Computed values

crystal; space group; method; result
C9H15N3O; P-1; r²SCAN+rVV10; "electric field gradient V_zz at O -13.1 ×10²¹ V/m²; EFG asymmetry parameter η at the O site 0.67; magnitude of the O quadrupole coupling constant 8.13 MHz; maximum oxygen nuclear quadrupole resonance (NQR) frequency 2.27 MHz"
PdAl; P213; r2SCAN meta-GGA; "electric field gradient V_zz at Al -1.70 ×10²¹ V/m²; EFG asymmetry parameter η at the Al site 0.00; magnitude of the Al quadrupole coupling constant 6.02 MHz; maximum aluminum nuclear quadrupole resonance (NQR) frequency 1.81 MHz"
CsSeO2Cl; P21/m; r2SCAN meta-GGA; "electric field gradient V_zz at Cl 14.7 ×10²¹ V/m²; EFG asymmetry parameter η at the Cl site 0.07; magnitude of the Cl quadrupole coupling constant 29.0 MHz; maximum chlorine nuclear quadrupole resonance (NQR) frequency 14.5 MHz; electric field gradient V_zz at O 11.6 ×10²¹ V/m²; EFG asymmetry parameter η at the O site 0.81"
Ba2AgTeO6; I4/m; r2SCAN meta-GGA; "electric field gradient V_zz at Te -9.88 ×10²¹ V/m²; EFG asymmetry parameter η at the Te site 0.11"
La2Mg6Ag; C2/m; r2SCAN meta-GGA; "electric field gradient V_zz at La -5.73 ×10²¹ V/m²; EFG asymmetry parameter η at the La site 0.47; magnitude of the La quadrupole coupling constant 28.5 MHz; maximum lanthanum nuclear quadrupole resonance (NQR) frequency 5.98 MHz; electric field gradient V_zz at Ag -5.97 ×10²¹ V/m²; EFG asymmetry parameter η at the Ag site 0.39"
ScPt5Al; P4/mmm; r2SCAN meta-GGA; "electric field gradient V_zz at Sc -1.01 ×10²¹ V/m²; EFG asymmetry parameter η at the Sc site 0.00; magnitude of the Sc quadrupole coupling constant 5.35 MHz; maximum scandium nuclear quadrupole resonance (NQR) frequency 1.15 MHz; electric field gradient V_zz at Al 0.05 ×10²¹ V/m²; EFG asymmetry parameter η at the Al site 0.00"
Na2Zn(SeO4)2·2H2O; P-1; r2SCAN meta-GGA; "electric field gradient V_zz at Na -0.86 ×10²¹ V/m²; EFG asymmetry parameter η at the Na site 0.57; magnitude of the Na quadrupole coupling constant 2.16 MHz; maximum sodium nuclear quadrupole resonance (NQR) frequency 1.14 MHz; electric field gradient V_zz at Zn -4.86 ×10²¹ V/m²; EFG asymmetry parameter η at the Zn site 0.47"
Mo2CoNi; Pmm2; r2SCAN meta-GGA; "electric field gradient V_zz at Co 0.95 ×10²¹ V/m²; EFG asymmetry parameter η at the Co site 0.77; magnitude of the Co quadrupole coupling constant 9.63 MHz; maximum cobalt nuclear quadrupole resonance (NQR) frequency 1.93 MHz; electric field gradient V_zz at Ni -1.25 ×10²¹ V/m²; EFG asymmetry parameter η at the Ni site 0.65"
Hf2GeSb3; P-4m2; r2SCAN meta-GGA; "electric field gradient V_zz at Hf -7.31 ×10²¹ V/m²; EFG asymmetry parameter η at the Hf site 0.11; magnitude of the Hf quadrupole coupling constant 596 MHz; maximum hafnium nuclear quadrupole resonance (NQR) frequency 128 MHz; electric field gradient V_zz at Ge -16.7 ×10²¹ V/m²; EFG asymmetry parameter η at the Ge site 0.00"
AgSbSO2F6; P21/c; r2SCAN meta-GGA; "electric field gradient V_zz at S -16.6 ×10²¹ V/m²; EFG asymmetry parameter η at the S site 0.65; magnitude of the S quadrupole coupling constant 27.9 MHz; maximum sulfur nuclear quadrupole resonance (NQR) frequency 14.9 MHz"
BaPd3Au2; P6/mmm; r2SCAN meta-GGA; "electric field gradient V_zz at Ba 9.95 ×10²¹ V/m²; EFG asymmetry parameter η at the Ba site 0.00; magnitude of the Ba quadrupole coupling constant 56.8 MHz; maximum barium nuclear quadrupole resonance (NQR) frequency 28.4 MHz; electric field gradient V_zz at Pd 7.12 ×10²¹ V/m²; EFG asymmetry parameter η at the Pd site 0.86"
TaSn2; Fddd; r2SCAN meta-GGA; "electric field gradient V_zz at Ta -28.9 ×10²¹ V/m²; EFG asymmetry parameter η at the Ta site 0.10; magnitude of the Ta quadrupole coupling constant 2211 MHz; maximum tantalum nuclear quadrupole resonance (NQR) frequency 473 MHz"
Bi3GaS6; Cmc21; r²SCAN+rVV10; "electric field gradient V_zz at Ga -3.47 ×10²¹ V/m²; EFG asymmetry parameter η at the Ga site 0.03; magnitude of the Ga quadrupole coupling constant 14.4 MHz; maximum gallium nuclear quadrupole resonance (NQR) frequency 7.18 MHz"
In2TiBr2Cl4; C2/m; r²SCAN+U+rVV10; "electric field gradient V_zz at Cl 6.35 ×10²¹ V/m²; EFG asymmetry parameter η at the Cl site 0.17; magnitude of the Cl quadrupole coupling constant 12.5 MHz; maximum chlorine nuclear quadrupole resonance (NQR) frequency 6.30 MHz"
LaRu2Sn2B; P4/mmm; r2SCAN meta-GGA; "electric field gradient V_zz at La -1.10 ×10²¹ V/m²; EFG asymmetry parameter η at the La site 0.00; magnitude of the La quadrupole coupling constant 5.50 MHz; maximum lanthanum nuclear quadrupole resonance (NQR) frequency 1.18 MHz; electric field gradient V_zz at Ru 3.59 ×10²¹ V/m²; EFG asymmetry parameter η at the Ru site 0.14"
LaMg5In7; Imm2; r2SCAN meta-GGA; "electric field gradient V_zz at La -1.92 ×10²¹ V/m²; EFG asymmetry parameter η at the La site 0.17; magnitude of the La quadrupole coupling constant 9.57 MHz; maximum lanthanum nuclear quadrupole resonance (NQR) frequency 2.04 MHz"